compound & system & theory & quadrupole coupling eQVzz/h of ⁹¹Zr [MHz] & net spin on the atom (in its Voronoi cell) [electrons] \\
\hline
monoclinic ZrO2 & Al-vacancy pair (Al(Zr)–V(O)), charge +2, spin 1/2, on the O site with 3 Zr at a mean 2.09 Å, about C1 symmetry, nucleus: Zr with 6 O at 2.02 to 2.22 Å, 2.15 Å from the atom with the most spin & r²SCAN on HSE06 geometries & -67.8 & -0.016 \\